| Compound | Space group | Case | Theory | Cell volume per atom [Å3/atom] |
|---|---|---|---|---|
| PF3 | Ama2 | +0.75% biaxial strain in the (100) plane | HSE06+D3 | 18 |
| Sr2PtAl | R3m, rhombohedral | - | PET-OMat-S (machine-learned potential) | 34 |
| FeCo2Ni2 | R3m, rhombohedral | -0.75% isotropic strain within the (0001) plane | MEAM (force field) | 11 |
| LiC2S2 | C2/m, monoclinic | - | r2SCAN | 18 |
| Hf2Si3N5 | I4/mmm, tetragonal | - | PBEsol | 10 |
| ordered Sn0.75Si0.75Ge0.5C | Cm, monoclinic | +1.6% isotropic strain within the (001) plane | r2SCAN | 17 |
| ordered Cd0.5Zn0.5S0.5Se0.5 | P6_3mc, hexagonal | +2% isotropic strain within the (10-10) plane | PBEsol | 24 |
| BaLaNO | R3m, rhombohedral | -1.6% isotropic strain within the (0001) plane | PBEsol | 19 |